DFT results

ordered Hg0.25Cd0.75Se [Pmn21] by r²SCAN+rVV10 => elastic constant (C44) 11.6 GPa, elastic constant (C55) 11.5 GPa, elastic constant (C66) 12.5 GPa
YTa3O9 [P1] by DFT (r2SCAN) => elastic constant (C11) 229 GPa, elastic constant (C12) 133 GPa, elastic constant (C13) 93.9 GPa, elastic constant (C22) 284 GPa, elastic constant (C23) 85.2 GPa, elastic constant (C33) 376 GPa
WP2 [Cmc21] by DFT (r2SCAN) => elastic constant (C11) 340 GPa, elastic constant (C12) 103 GPa, elastic constant (C13) 116 GPa, elastic constant (C22) 443 GPa, elastic constant (C23) 113 GPa, elastic constant (C33) 344 GPa
Cr8 Cu3 Ni1 S16 [R3m] by DFT (r2SCAN) => elastic constant (C11) 145 GPa, elastic constant (C12) 70.7 GPa, elastic constant (C13) 65.4 GPa, elastic constant (C33) 152 GPa, elastic constant (C44) 34.3 GPa, elastic constant (C14) -6.0 GPa